LDA predicts that TaNb2Se6H3 (Cm, monoclinic) has a theoretical Eg^dir of 1.523 eV.
HSE06 predicts that WMo3 (Immm) has a density of states within about 0.2 eV of the Fermi energy of 0.419 states/eV per atom and a ⟨vF⟩ of 8.248 10⁵ m/s.
r²SCAN gives Sn4SiGe3 (Cm) a mean nearest-neighbour (NN) distance of germanium for a coordination number of 4 of 2.598 angstrom and a mean nearest-neighbour (NN) distance of silicon for a coordination number of 4 of 2.571 angstrom.
SOGGA predicts that LaCu2Zn3 (P6/mmm) has a density of states within about 0.2 eV of the Fermi energy of 0.476 states/eV per atom.